Computed values

DFT (LDA) run on Li₂TeCl₆ [P-31m, trigonal], point defect Vac_{Li}⁰, 27 atoms per supercell, pure elements as reference (remark: doubtful: it includes the strain energy of another functional's geometry) finished: formation enthalpy = 4.40 eV
DFT-r2SCAN run on Pt2SnBi [P-6m2], neutral Bi-on-Pt antisite, 32-atom cell, from the pure elements finished: formation enthalpy = 2.84 eV
rev-vdW-DF2 run on NbWSe₃Te [P3m1, trigonal], point defect Vac_{Se}⁰ (site 2 of 6), 48 atoms per supercell, pure elements as reference (remark: doubtful: it includes the strain energy of another functional's geometry) finished: formation enthalpy = 3.74 eV
DFT-HSE06 run on ScZrRuGa [P4mm, tetragonal], point defect Vac_{Ru}⁰, 32 atoms per supercell, pure elements as reference (remark: doubtful: it includes the strain energy of another functional's geometry) finished: formation enthalpy = 2.20 eV
DFT-PBEsol run on WSn₃S₄Se₄ [R3m, rhombohedral], point defect Vac_{Sn}⁰, 48 atoms per supercell, pure elements as reference finished: formation enthalpy = 2.55 eV
OFR2 run on Sc₃O [P6₃/mcm, hexagonal], point defect Vac_{Sc}⁰, 24-site supercell, μ_Sc at the Sc-rich limit (remark: doubtful: it includes the strain energy of another functional's geometry) finished: formation enthalpy = 2.30 eV
SG4 run on Mg3Zr4 [P63/m], neutral Zr vacancy (next to 3 Mg and 9 Zr), 28-atom cell, Zr-rich finished: formation enthalpy = 2.56 eV
LAK run on Li₂H₄O₂BrI [Pmm2, orthorhombic], point defect I_{Br}⁰, 40 atoms per supercell, pure elements as reference (remark: doubtful: it includes the strain energy of another functional's geometry) finished: formation enthalpy = 0.69 eV
DFT-r2SCAN run on elemental manganese (Mn) [P6₃/mmc, hexagonal], point defect Vac_{Mn}⁰ (site 2 of 2), 36 atoms per supercell, pure elements as reference finished: formation enthalpy = 2.65 eV
DFT-PBEsol run on TiMoAlN [P-3m1, trigonal], point defect Vac_{Mo}⁰, 32 atoms per supercell, pure elements as reference finished: formation enthalpy = 0.50 eV
MACE-MPA-0 (machine-learned potential) run on Sc₃CuZn₃Si₂ [P31m, trigonal], point defect Sc_{Zn}⁰, 27 atoms per supercell, pure elements as reference finished: formation enthalpy = 0.54 eV
DFT-r2SCAN run on WRhPt₁₄ [P4/mmm, tetragonal], point defect Vac_{Pt}⁰ (site 1 of 5), 32 atoms per supercell, pure elements as reference finished: formation enthalpy = 0.87 eV
DFT-r2SCAN run on BaCu₂Al₃ [Cmcm, orthorhombic], point defect Vac_{Ba}⁰, 24 atoms per supercell, pure elements as reference finished: formation enthalpy = 2.17 eV
DFT-HSE06 run on MgY₃Ir₂RhZn₂ [Amm2, orthorhombic], point defect Vac_{Mg}⁰, 36 atoms per supercell, pure elements as reference (remark: doubtful: it includes the strain energy of another functional's geometry) finished: formation enthalpy = 1.64 eV
DFT-r2SCAN run on Zr₂VSi₂ [P4/mbm, tetragonal], point defect Va_{Zr}⁰, 30 atoms per supercell, pure elements as reference finished: formation enthalpy = 4.60 eV
SevenNet-l3i5 (machine-learned potential) run on Cu₂Cr₃AsS₈ [R-3m, rhombohedral], point defect As_{Cr}⁰, 28 atoms per supercell, pure elements as reference finished: formation enthalpy = 2.10 eV
SevenNet-l3i5 (machine-learned potential) run on Ba₃Pd₄Au₄ [I-42m, tetragonal], point defect Nᵢ⁰, 33 atoms per supercell, pure elements as reference finished: formation enthalpy = 0.96 eV
DFT-r2SCAN run on MgLa₂Y [C2/m, monoclinic], point defect Mg_{Y}⁰, 32 atoms per supercell, pure elements as reference finished: formation enthalpy = 0.14 eV
DFT-PBEsol run on Ca₃Mg₂Ga₄ [C2/m, monoclinic], point defect Vac_{Ca}⁰ (11-fold site), 27 atoms per supercell, pure elements as reference finished: formation enthalpy = 1.95 eV
SOGGA run on CdSiAsP [I2₁2₁2₁, orthorhombic], point defect As_{P}⁰, 32 atoms per supercell, pure elements as reference (remark: doubtful: it includes the strain energy of another functional's geometry) finished: formation enthalpy = 0.16 eV
DFT-HSE06 run on MgSc₂InN [P4/mmm, tetragonal], point defect Vac_{In}⁰, 30 atoms per supercell, pure elements as reference (remark: doubtful: it includes the strain energy of another functional's geometry) finished: formation enthalpy = 3.58 eV
DFT-r2SCAN run on Ga₆N₃P₂As [Pm, monoclinic], point defect Vac_{N}⁰ (site 1 of 3), 24 atoms per supercell, pure elements as reference finished: formation enthalpy = 2.48 eV
HSE06+D3(BJ) run on In3Ga5Se6S2 [Pm], neutral In-on-Ga antisite (site 2 of 5), 32-atom cell, from the pure elements (remark: doubtful: it includes the strain energy of another functional's geometry) finished: formation enthalpy = 0.13 eV
PET-OMat-S (machine-learned potential) run on In₂Ga₃P₃S₃ [Pm, monoclinic], point defect Sᵢ⁰, 33 atoms per supercell, pure elements as reference finished: formation enthalpy = 0.81 eV
DFT-r2SCAN run on Y₂Pt₆P [C2/m, monoclinic], point defect Vac_{Pt}⁰ (next to 1 P), 36 atoms per supercell, pure elements as reference finished: formation enthalpy = 1.69 eV
SevenNet-l3i5+D3(BJ) (machine-learned potential) run on ordered In₀.₇₅Ga₀.₂₅Se₀.₇₅S₀.₂₅, point defect Vac_{Se}⁰ (site 3 of 3) in a sheet, 32 atoms per supercell, pure elements as reference finished: formation enthalpy = 1.58 eV
DFT-PBEsol run on WCr2BiO8 [Cmmm], neutral Cr vacancy, 24-atom cell, from the pure elements (remark: doubtful) finished: formation enthalpy = 4.54 eV
DFT-r2SCAN run on ordered Ga₁.₂₅Al₀.₇₅NP [R3m, rhombohedral], point defect Oᵢ⁰, 48 atoms per supercell, pure elements as reference finished: formation enthalpy = -2.31 eV
BEEF-vdW run on NbMo₃S₇Se [Cm, monoclinic], point defect Vac_{S}⁰ (site 2 of 7), 24 atoms per supercell, pure elements as reference (remark: doubtful: it includes the strain energy of another functional's geometry) finished: formation enthalpy = 2.86 eV
DFT (LDA) run on Ga3AlSe4 [P63mc], neutral Se vacancy (site 2 of 4), 48-atom cell, from the pure elements (remark: doubtful: it includes the strain energy of another functional's geometry) finished: formation enthalpy = 3.45 eV
PET-OMAD-S (machine-learned potential) run on Ba₆IrPtAu₂ [R3, rhombohedral], point defect Ptᵢ⁰, 30 atoms per supercell, pure elements as reference finished: formation enthalpy = -0.86 eV
SCAN+rVV10 run on YSc₄CuS₈ [R3m, rhombohedral], point defect Vac_{S}⁰ (next to 4 Sc), 28 atoms per supercell, pure elements as reference (remark: doubtful: it includes the strain energy of another functional's geometry) finished: formation enthalpy = 5.04 eV